PbBaOS (R3m) by PBE → electron effective mass 0.29 mₑ
Al2ZnO4 spinel, +3% biaxial strain in the (001) plane by PBEsol → electron effective mass 0.32 mₑ
Mo2BiCsO8 (P-3m1) by WC → electron effective mass 1.52 mₑ
MoVTaO8 (Cm) by r2SCAN → electron effective mass 1.24 mₑ
Si2As2O (Cmc21), -2.25% biaxial strain in the (100) plane, other dimensions held by PBEsol → electron effective mass 0.35 mₑ
Zn2PbS2Se (P3m1) by PBE → electron effective mass 1.21 mₑ
Al2Se3 (R3) by GLLB-SC → electron effective mass 0.22 mₑ
AlGa2InO6 (R3), +1% biaxial strain in the (0001) plane by PBE → electron effective mass 0.23 mₑ
Cd2SnPb2Se5 (R3m) by PW91 (remark: doubtful) → electron effective mass 0.18 mₑ
SnMgSiGeN4 (Cm) by PBEsol → electron effective mass 0.58 mₑ
Si5GeN8 (Cc), +4.5% shear strain between [001] and [010] by GFN1-xTB (tight binding) → electron effective mass 1.17 mₑ
ZnO, +1% uniaxial strain along [1-100] by PBE+U → electron effective mass 0.21 mₑ [expt.: unstrained ZnO (wurtzite, P63mc): electron mass 0.27 m_e]
WMoS2Te2, sheet, +2.4% biaxial strain in its plane by rev-vdW-DF2 → electron effective mass 0.42 mₑ
SnSi7C8 (P3m1) by PBEsol → electron effective mass 0.38 mₑ
MoWO6 (P4cc) by PBEsol (remark: doubtful) → electron effective mass 0.25 mₑ
Ga2Al2PAs3 (R3m) by PBEsol (remark: doubtful) → electron effective mass 0.08 mₑ